CrPd3Au (space group C2/c), (110) surface, 8.6 Å film / HSE (remark: not the ground state) / work function: 4.8 eV